First-principles data

| Formula | Symmetry | System | Method | Remark | Result | measured |
|---|---|---|---|---|---|---|
| Ca4Ni4Cd | C2/m, no. 12 | - | PBEsol+DMFT | - | largest persistent d-electron local moment in the paramagnet 0.064 Bohr magnetons; max. d-shell μ_inst 0.901 Bohr magnetons; m*/m_band 1.246 | - |
| Zr3In2S6 | C2/m, no. 12 | -2.25% biaxial strain in the (010) plane | r²SCAN | - | volume 23.0 A^3/atom | - |
| La2Ni3ZnSb4 | P-4m2, no. 115 | - | HSE06 | doubtful: it includes the strain energy of another functional's geometry | ΔEf -0.77 eV atom⁻¹ | - |
| Zn2MnWO6 | P2_1/c, no. 14 | - | AK13 | - | net spin moment 0.50 μB per atom | - |
| MgScS2 | R-3m | - | HSE12s | - | calculated bandgap energy 0.00 eV | - |
| Mn2Al5Ga | Pbam | - | PBEsol | not the ground state | density ρ 4.688 g/cm3; mean nearest-neighbor separation 2.666 Å; cell parameter a 5.413 Å; b-axis lattice constant 10.81 Å; c-axis length 3.809 Å; average nearest-neighbor distance at the 12-coordinate Al site 2.701 Å | - |
| Mg2LaTaO6 | R-3, no. 148 | - | N12 | - | calculated bandgap energy 4.24 eV | - |
| Ga3AlP2As2 | Fmm2 | +0.5% biaxial strain in the (100) plane | HSE06 | - | cell parameter a 7.850 Å; b-axis lattice constant 7.911 Å; c-axis length 11.20 Å; density ρ 4.279 g/cm3; mean nearest-neighbor separation 2.402 Å; shortest P–neighbor distance in the first coordination shell 2.388 Å | - |
| Zn2GeAs3 | Cm | - | r²SCAN | - | average nearest-neighbor distance at the 4-coordinate Ge site 2.431 Å | - |
| VNi | Pmma, no. 51 | - | r²SCAN+rVV10 | - | ΔEf -0.18 eV atom⁻¹ | - |
| InGeP | P6_3mc, no. 186 | - | r²SCAN | doubtful | volume 21.9 A^3/atom | - |
| Fe5Sn | C2/m | spins ferromagnetic | PBEsol | - | net spin moment 1.91 μB per atom | - |
| infinite-layer SrCuO2 | P4/mmm, no. 123 | -3.6% biaxial strain in the (100) plane | HSE06 | - | volume 12.6 A^3/atom | - |
| Li2Au2SeS | C2/m, no. 12 | +1% biaxial strain in the (010) plane, other dimensions held | LDA | - | calculated minimum direct energy gap 2.020 eV | - |
| Ta2WPtSe8 | P-6m2 | - | r²SCAN+D3(BJ) | - | ΔEf -0.58 eV atom⁻¹ | - |
| Sb3AsTe3 | R-3m | - | SCAN+rVV10 | - | calculated bandgap energy 0.00 eV | - |
| Li4SnSiS6 | P1, no. 1 | - | PET-OMAD-S (machine-learned potential) | - | volume 20.4 A^3/atom | - |
| BiNbO4 | C2/c, no. 15 | +0.75% biaxial strain in the (010) plane | HSE06 | - | largest O–ligand distance in the first coordination shell 1.919 Å; lattice strain perpendicular to the (010) planes -0.658 % | - |
| La3Li2Ga2 | C2/m, no. 12 | on the lattice of La3Cu2Ga2 | PBEsol | - | N(E) within ~0.2 eV of EF 0.882 states/eV per atom | - |
| C8H18N2Te4 | C2/m, no. 12 | at 0.5 GPa | HSE06+D3(BJ) | - | volume 12.1 A^3/atom | - |
| ZrTiO4 | R-3m, no. 166 | - | MACE-MPA-0 (machine-learned potential) | - | ΔEf -3.17 eV atom⁻¹ | ZrTiO4 (Pbcn): formation enthalpy = -2024.1 kJ/mol (298 K) |
| Mo2ReS4Se2 | Cm, no. 8 | +1.5% biaxial strain in the (001) plane | r²SCAN+D3(BJ) | - | largest Se–ligand distance in the first coordination shell 2.534 Å; lattice strain perpendicular to the (001) planes -0.604 % | - |
| Sc5SiTe4 | I4/m, no. 87 | +4.5% biaxial strain in the (001) plane, other dimensions held | PBEsol | - | N(E) within ~0.2 eV of EF 0.633 states/eV per atom; total energy per atom referenced to zero strain 42.06 meV/atom; mean in-plane normal stress in the tension-positive convention 5.395 GPa | - |
| Na3MnCl5 | I4/mcm, no. 140 | - | r²SCAN | - | electron band mass 4.05 mₑ | - |
| In2TiCl6 | P-3m1, no. 164 | - | DD-RSH-CAM | - | calculated minimum direct energy gap 3.114 eV | - |
| NiGe | P2_13, no. 198 | - | PBEsol | - | ΔEf -0.24 eV atom⁻¹ | - |
| Mg4Sc5Ni | P4/mmm, no. 123 | - | HSE06 | - | single-crystal elastic constant C33 64.39 GPa; single-crystal elastic constant C44 50.57 GPa; ν (Hill average) 0.274; longitudinal acoustic velocity (polycrystalline average) 5.754 km s⁻¹; shear sound speed (polycrystalline) 3.208 km s⁻¹; Debye temperature from elastic wave velocities 379.9 K | - |
| ZrPtO4 | I41md | - | PBEsol | - | electron band mass 1.13 mₑ | - |
| Sb4SeS2 | R-3m | - | r²SCAN+rVV10 | - | bulk modulus B0 38 GPa | - |
| CaTlInPbCl6 | R3, no. 146 | on the lattice of CaTlInPbBr6 | HSE06 | - | mean nearest-neighbor separation 2.874 Å; average nearest-neighbor distance at the 4-coordinate Cl site 3.165 Å | - |
| Gd3SnS | Pm-3m | - | HSE06 | - | net spin moment 4.54 μB per atom | - |
| FeS | P6_3/mmc, no. 194 | - | PBEsol+SOC | - | N(E) within ~0.2 eV of EF 1.152 states/eV per atom | - |